[HSE06] PbWO4 [Cmcm, orthorhombic] (remark: doubtful: it includes the strain energy of another functional's geometry): ΔE relative to I41/a = 81.21 meV atom⁻¹